compound, symmetry, case, method, remark, magnetic moment [μB per atom]
nickel perrhenate, P-3m1, "(0001) plane strained biaxially by +3%, remaining dimensions unchanged", RS-DDH, -, 0.2
Ca5VO6, C2/m, +2% axial strain along [010] at fixed cross-section, DFT-HSE06, not the ground state, 0.2